Simulation summary

La2YBiTe2 in Imm2, No. 44 (+1.2% uniaxial strain along [001]) was studied in HSE12, where its mean density of states in a window of roughly ±0.2 eV centred on EF equals 0.408 states/eV per atom, its E_strain equals 0.809 meV/atom and its stress along the uniaxial loading direction (positive for tension) equals 0.655 GPa.
NaZrPO5 in C2/c was studied in HSE, where its calculated minimum direct band gap equals 5.915 eV and its median of the optical transition energies equals 12.05 eV.
Within PBEsol+DMFT, Mn2W5 in C2/m, No. 12 (on the lattice of V2W5) is found to have a largest local d moment surviving at long times in the paramagnet of 1.246 μB, a maximum equal-time d-shell moment of 2.300 μB and a quasiparticle mass renormalization of 2.021.
Sn3S3Se2Te in P3m1, No. 156 (+1.6% biaxial strain in the (0001) plane) was studied in BEEF-vdW (remark: doubtful: the average over energy may be far from the value at the Fermi level itself, and can even change the other way), where its mean density of states in a window of roughly ±0.2 eV centred on EF equals 0.143 states/eV per atom.
Within r²SCAN, GaAl7Sb2As6 in Pm, No. 6 is found to have a V/N of 24.4 Å^3/atom.
Within WC, AuSn4InSb4 in P2, No. 3 (at 6 GPa) is found to have a mean density of states in a window of roughly ±0.2 eV centred on EF of 0.475 states/eV per atom.
Within r²SCAN, Al5Zn in Pmma, No. 51 is found to have a mean density of states in a window of roughly ±0.4 eV centred on EF of 0.369 states/eV per atom.
Within HSE, 2H-WTe2 (at 4 GPa) is found to have a strong optical absorption onset E_onset at 10 μm⁻¹ of 1.848 eV, a R at 589 nm of 44.14 %, a refractive index at 589 nm of 4.681, a k (589 nm) of 1.117, a refractive index at 193 nm of 1.702 and a k (193 nm) of 2.724.